Q: What does DFT (r2SCAN) give for orthorhombic Y2FeIrAl4 (space group Amm2, #38)?
A: The ρλ product along the least favorable axis is 38.5 ×10⁻¹⁶ Ω m².

Q: What does DFT (r2SCAN) give for hexagonal BaNi3Zn2 (space group P6/mmm, #191)?
A: The 5p orbital population per Ba atom (occupied states) is 6.0, the band center ε_5p − EF of occupied Ba states is -13.29 eV, the 3d orbital population per Ni atom (occupied states) is 9.1, the band center ε_3d − EF of occupied Ni states is -1.47 eV, the 3d orbital population per Zn atom (occupied states) is 10 and the band center ε_3d − EF of occupied Zn states is -7.34 eV.

Q: What does r2SCAN+rVV10 give for triclinic C10H11NO3S (space group P-1, #2)?
A: The 2p orbital population per C atom (occupied states) is 2.9, the centre of gravity of the occupied C 2p states with respect to the top of the valence band is -4.25 eV, the 1s orbital population per H atom (occupied states) is 0.7, the centre of gravity of the occupied H 1s states with respect to the top of the valence band is -4.83 eV, the 2p orbital population per O atom (occupied states) is 4.6 and the centre of gravity of the occupied O 2p states with respect to the top of the valence band is -3.30 eV.

Task: estimate the r2SCAN shifted to the HSE06 gap result for orthorhombic trilithium heptaphosphide (space group P2_12_12_1, #19).
Answer: calculated absorption onset energy minus bandgap 0.15 eV, direct absorption edge (α = 10 μm⁻¹) 3.16 eV, linear absorption coefficient (direct transitions, 589 nm) 0.00 per μm and ideal solar cell efficiency for a 0.5 μm thick absorber with direct absorption only 8.3 %

Q: What does DFT (r2SCAN) give for tetragonal HfRh5Al4 (space group P4/mmm, #123)?
A: The average volume per atom is 14.0 Å3/atom.

Q: What does hybrid DFT (HSE06) give for FeIrO5 (space group P-1)?
A: The largest absolute integrated magnetization in any Fe atomic sphere is 3.89 Bohr magnetons, the largest absolute integrated magnetization in any Ir atomic sphere is 0.48 Bohr magnetons and the largest absolute integrated magnetization in any O atomic sphere is 0.26 Bohr magnetons.

Q: What does DFT (r2SCAN) give for trigonal Sr5Ta4O15 (space group P-3m1, #164)?
A: The electron effective mass in the ab plane is 0.85 m0 and the electron effective mass along the c axis is 8.6 m0.

Q: What does r2SCAN+rVV10 give for monoclinic AgSbH2Cl8 (space group C2/m, #12)?
A: The dE_g/dP is -37.7 meV/GPa, the calculated derivative of the band gap with respect to ln V is 0.45 eV, the calculated volume deformation potential of the minimum direct band gap is 0.45 eV and the bulk modulus under hydrostatic loading is 12.0 GPa.